DFT results

Task: estimate the r2SCAN meta-GGA result for Gd$_2$Cu$_2$O$_2$TeS (#99).
Answer: calculated direct gap E$_g$^dir 1.40 eV and bandgap calculated with spin–orbit coupling (SOC) 1.25 eV

Task: estimate the r2SCAN+rVV10 result for C$_3$H$_4$N$_4$Na$_2$O$_7$ (#15).
Answer: calculated direct gap E$_g$^dir 2.10 eV